Simulation summary

Within r2SCAN, triclinic TcHg2BaF8 (space group P-1) is found to have an n-type DOS effective mass of 20 mₑ, an effective density of states for electrons at T = 300 K of 2.3e+21 cm^-3, a splitting between the lowest CB and the next like-spin CB of 0.00 eV, a hole density-of-states effective mass of 17 mₑ, an effective density of states at the valence band edge at 300 K of 1.8e+21 cm^-3 and a valence-band separation E_v1 − E_v2 within the VBM spin channel of 0.17 eV.

orthorhombic AgCo2La4 (space group Cmcm) was studied in r2SCAN, where its bare conduction-electron plasma energy E_p equals 2.18 eV, its lowest bare plasma energy over all polarisations equals 1.59 eV, its first (lowest) plasmon energy equals 11.29 eV, its plasmonic quality factor −ε_1/ε_2 at 633 nm equals 0.29, its solar absorptance of an opaque sample equals 38 % and its daylight transmittance of a 10 nm film equals 25 %.